First-principles data

## Zr3Pt3Ge2C (space group I-4m2)
LDA results
electron band mass: 0.20 m_0

## InCdBiCl₆ (space group P312)
GGA-PBEsol results
remark: doubtful
electron band mass: 0.99 m_0

## PbSbO₂I (space group P2₁/m)
AM05 results
electron band mass: 0.63 m_0

## ZnBi₂ZrO₆ (space group R3)
GGA-PBEsol results
electron band mass: 0.72 m_0

## Sr₄Sb₂O (space group I4mm)
r²SCAN results
electron band mass: 0.24 m_0

## LiTl₄Br₃I₂ (space group C2/m)
GGA-PBEsol results
electron band mass: 0.47 m_0

## La₂HfZrO₇ (space group Cm)
GGA-PBEsol results
electron band mass: 0.53 m_0

## SnPbYI7 (space group Cm)
r²SCAN results
electron band mass: 0.38 m_0